Computed values

We ran r2SCAN+rVV10 on NbBa3P3O (Pnma, #62) and found that its mean Ba Bader volume is 28.9 Å³, its mean Nb Bader volume is 16.1 Å³, its mean P Bader volume is 40.3 Å³ and its mean O Bader volume is 16.5 Å³.
When the Ca-Au-Ga compound Ca3Au2Ga4 (C2/m, #12) is calculated with DFT-r2SCAN (remark: metallic, and in good metals electrons carry most of the heat), the B/G is 1.71, the speed of sound (longitudinal) is 3.97 km/s, the sound velocity vT (shear mode) is 2.28 km/s, the average sound speed v_avg is 2.53 km/s, the ΘD is 271 K and the κ_min is 0.61 W m-1 K-1.
We ran DFT-r2SCAN on MgHgS2 (I-42d) and found that its r2SCAN band gap before spin-orbit correction is 1.70 eV.
We ran DFT-r2SCAN on LaCu2SnSb (P4/nmm) and found that its heat of formation is -0.60 eV atom⁻¹.
When the Sc-Mg-Rh compound Sc3Mg2Rh (Cmmm, #65) is calculated with DFT-r2SCAN, the shortest Sc–Rh distance is 2.80 Å and the shortest Sc–Mg distance is 2.90 Å.
When K3Sc3ZrS8 (R-3m) is calculated with r2SCAN shifted to the HSE06 gap, the refractive index in the long-wavelength limit is 2.31, the high-frequency dielectric constant is 5.35, the index of refraction at 589 nm is 2.49, the optical birefringence (λ → ∞) is 0.206, the birefringence Δn at 589 nm is 0.299 and the photon energy at which the direct absorption coefficient reaches 1 μm⁻¹ is 2.70 eV.
When C8H12CuN4O6V2 (P21/c) is calculated with r2SCAN+rVV10, the mean Cu Bader volume is 11.1 Å³, the mean V Bader volume is 7.8 Å³, the mean C Bader volume is 9.6 Å³, the mean O Bader volume is 17.4 Å³, the mean N Bader volume is 12.1 Å³ and the mean H Bader volume is 6.2 Å³.
When Ni9GeAs2 (P4/mmm, #123) is calculated with DFT-r2SCAN, the shortest Ni–As distance is 2.50 Å, the shortest Ni–Ge distance is 2.50 Å and the Ni–Ni nearest-neighbor distance is 2.50 Å.
We ran r2SCAN+rVV10 on C7H8BrNO (P-1, #2) and found that its electron effective mass at 7° from the b axis is 2.5 m_0, its electron effective mass m* along a direction tilted 18° from the reciprocal axis a* is 4.0 m_0 and its effective mass of electrons at an angle of 21° to [101] is 4.2 m_0.
We ran DFT-r2SCAN on the Sc-Ti-Ga compound ScTiGa6 (P4/mmm, #123) and found that its mean atomic volume is 16.1 A^3/atom.
We ran DFT-r2SCAN on the calcium nickel arsenide Ca2NiAs2 (Cmc2_1, #36) and found that its mean Ca Bader volume is 14.4 Å³, its mean Ni Bader volume is 15.9 Å³ and its mean As Bader volume is 34.1 Å³.
We ran DFT-HSE06 on C9H10 (P2_1/c, #14) and found that its calculated Eg (direct) is 4.04 eV and its bandgap calculated with spin–orbit coupling (SOC) is 4.04 eV.
We ran DFT-r2SCAN on the nickel gallium germanide Ni6GaGe (P4/mmm, #123) and found that its Ni 3d orbital occupancy per atom is 8.8, its normalized first moment of the occupied Ni 3d projected density of states about EF is -2.03 eV, its Ga 4s orbital occupancy per atom is 1.3, its normalized first moment of the occupied Ga 4s projected density of states about EF is -7.43 eV, its Ga 4p orbital occupancy per atom is 2.5 and its normalized first moment of the occupied Ga 4p projected density of states about EF is -4.37 eV.
We ran DFT-r2SCAN on the strontium niobium oxide Sr22Nb10O47 (P1, #1) and found that its valence-band separation Ev1 − Ev2 is 0.11 eV.
When BiBr2F (Immm) is calculated with r2SCAN shifted to the HSE06 gap + spin-orbit coupling, the refractive index in the long-wavelength limit is 2.26, the high-frequency dielectric constant is 5.09, the index of refraction at 589 nm is 2.47, the optical birefringence (λ → ∞) is 0.634, the birefringence Δn at 589 nm is 0.828 and the photon energy at which the direct absorption coefficient reaches 1 μm⁻¹ is 2.71 eV.
When Sn-119 Mossbauer data on Ca-Pt-Cu-Sn compound Ca2Pt3CuSn4 (P-4m2, #115) is calculated with DFT-r2SCAN, the mean isomer shift δ with respect to CaSnO3 or SnO2 is 1.66 mm/s.
We ran r2SCAN shifted to the HSE06 gap on Li4Mo5O17 (P-1) and found that its real part of the refractive index at 589 nm with the electric field 45° off the a axis is 2.10, its refractive index n for 589 nm light polarised at 31° to the c axis is 2.20 and its refractive index for 589 nm light polarised at an angle of 18° to the b-axis is 2.30.
We ran DFT-r2SCAN on SrNdCuS3 (Pnma) and found that its n-type DOS effective mass is 0.73 m_0, its Nc at 300 K is 1.6e+19 cm⁻³, its gap to the next-higher conduction band is 0.25 eV, its effective mass (holes) is 1.5 m_0, its mdh* is 1.9 m_0 and its VB effective density of states at 300 K is 6.8e+19 cm⁻³.
We ran DFT-r2SCAN on CrRh (Pmma) and found that its CIELAB lightness L* is 82, its CIE a* is 3, its CIELAB b* is 0.00 and its C* value in CIELAB color space is 3.
We ran DFT-r2SCAN on the calcium rhodium silicide CaRh2Si2 (I4/mmm, #139) and found that its bulk modulus B is 131 GPa.
We ran DFT-r2SCAN on Y2MgIr4Si3 (P-4m2) and found that its σ_abs/V for a small spherical nanoparticle in water at λ = 400–700 nm is 15 μm²/μm³ and its σ_abs/V for a small spherical nanoparticle in water at λ = 700–1350 nm is 5.9 μm²/μm³.
We ran DFT-r2SCAN on Sr2MgAg4Al3 (P-4m2) and found that its Sr 4d partial density of states at the Fermi level per eV per Sr atom is 0.72, its Ag 4d partial density of states at the Fermi level per eV per Ag atom is 0.072 and its Al 3p partial density of states at the Fermi level per eV per Al atom is 0.92.
We ran DFT-r2SCAN on InBa2O3F (P4/nmm, #129) and found that its mean Bader charge on barium atoms is 1.57 e, its mean Bader charge on indium atoms is 1.90 e, its mean Bader charge on oxygen atoms is -1.39 e and its mean Bader charge on fluorine atoms is -0.87 e.
We ran DFT-r2SCAN on Co3Pt (Pm-3m) and found that its on-site magnetic moment m_Co is 2.12 μ_B and its on-site magnetic moment m_Pt is 0.36 μ_B.
When the yttrium zirconium arsenide YZrAs (P4/nmm, #129) is calculated with DFT-r2SCAN, the wavelength of the reflectance dip is 530 nm and the reflectivity at the dip wavelength is 39 %.
When the yttrium palladium aluminum germanide YPdAl4Ge2 (R-3m, #166) is calculated with DFT-r2SCAN, the shear elastic modulus is 55.6 GPa, the modulus of elasticity in tension is 139 GPa, the lateral contraction ratio ν is 0.25, the calculated density is 4.80 g/cm^3, the K is 91.7 GPa and the universal anisotropy factor AU is 0.23.
We ran DFT-r2SCAN on the molybdenum nickel silicide MoNi2Si2 (P4/mbm, #127) and found that its imaginary part of the interband dielectric function at 0.5 eV is 32, its imaginary part of the interband dielectric function at 0.75 eV is 31, its imaginary part of the interband dielectric function at 1 eV is 33, its imaginary part of the interband dielectric function at 1.25 eV is 23, its imaginary part of the interband dielectric function at 1.5 eV is 16 and its imaginary part of the interband dielectric function at 2 eV is 13.
When Fr3Hg2Cl7 (I4/mmm) is calculated with r2SCAN+rVV10, the valence-band separation Ev1 − Ev2 is 0.00 eV.
We ran r2SCAN+rVV10 on the sodium lead hafnium chloride Na2PbHfCl8 (P2/m, #10) and found that its mean Bader charge on sodium atoms is 0.89 e, its mean Bader charge on lead atoms is 1.37 e, its mean Bader charge on hafnium atoms is 2.51 e and its mean Bader charge on chlorine atoms is -0.71 e.
When the scandium palladium telluride ScPd9Te2 (P4/mmm, #123) is calculated with DFT-r2SCAN, the Te 5p orbital occupancy per atom is 3.9 and the normalized first moment of the occupied Te 5p projected density of states about EF is -5.19 eV.
We ran r2SCAN shifted to the HSE06 gap on the potassium cerium nitride KCe2N3 (P6_3/mmc, #194) and found that its calculated E_onset − Eg is 0.13 eV, its photon energy at which the direct absorption coefficient reaches 10 μm⁻¹ is 2.80 eV, its direct optical absorption coefficient α at λ = 589 nm is 0.00 per μm and its limiting efficiency of a 0.5-micrometre-thick solar cell based on the direct absorption spectrum is 10.4 %.
When the sodium yttrium tungsten oxide Na5YW4O16 (I4_1/a, #88) is calculated with DFT-r2SCAN, the n-type DOS effective mass is 4.4 m_0, the Nc at 300 K is 2.3e+20 cm⁻³, the gap to the next-higher conduction band is 0.01 eV, the effective mass (holes) is 13 m_0, the mdh* is 13 m_0 and the VB effective density of states at 300 K is 1.2e+21 cm⁻³.